Calculated properties

| formula | system | theory | Wiberg bond index (WBI) for the In-As bond to the departing group | IAO partial charge of the central In [e] | intrinsic atomic orbital (IAO) charge of the departing arsenic [e] |
|---|---|---|---|---|---|
| second intermediate in the aqueous oxidation of the In-As bond of In(OH)2(H2O)-AsH2 (a cluster model of InAs) by H2O2 | no further explicit waters, etchant at 1 mol/L, multistep oxidation; at this point: with the bond whole and no new group other than water on the metal after the oxidant has split | ωB97M-V/SMD//B3LYP-D4 | 0.57 | 1.48 | 0.78 |